Calculated properties

| Compound | Case | Functional | Remark | Deepest penetration of the xenon projectile beneath the uppermost slab atom (negative if it stays above that atom) [angstrom] | Smallest projectile–Pt internuclear distance during the collision [angstrom] | Maximum recoil energy of any Pt target atom [eV] |
|---|---|---|---|---|---|---|
| clean (111) surface of platinum | one impact of a neutral 14.3 eV Xe atom, incident at 45° from the normal, on a line that passes 1.08 Å from Pt at the top and 1.87 Å from Pt at the top, slab at 0 K | r2SCAN molecular dynamics | one trajectory, not a mean | -1.55 | 2.02 | 4.06 |